MACE-MPA-0 (machine-learned potential) gives the neutral point defect V_Cl in Cs2SnCl2I2 (space group No. 139) (35-atom cell, μ_i = μ_i(pure element)) an E_form of 2.48 eV.
r²SCAN predicts that a neutral O interstitial in CaZrTi2O7 (space group C2) (33-atom cell, from the pure elements) has an E_form of 0.67 eV.
r²SCAN gives a neutral C vacancy in Ta2CN (space group P-6m2) (36-atom cell, from the pure elements) an E_form of 2.01 eV.
HSE predicts that the neutral point defect Nb_i in Y6TaNbO14 (space group No. 12) (44-atom cell, μ_i = μ_i(pure element)) has an E_form of 3.19 eV.